First-principles data

With DD-PBE0 on HSE06 geometries, we obtain for interstitial Rh in monoclinic HfO2 (P21/c) (charge 0, spin 1/2, about C1 symmetry, nucleus: O with 3 Hf at 2.10 to 2.14 Å and 1 Rh at 2.22 Å, 2.22 Å from the atom with the most spin) (remark: this charge is never the stable one) a ¹⁷O isotropic hyperfine coupling constant of -50.3 MHz, a ¹⁷O anisotropic hfi parameter (A∥ − a)/2 of -9.51 MHz and a Voronoi spin population of the atom of 0.058 electrons.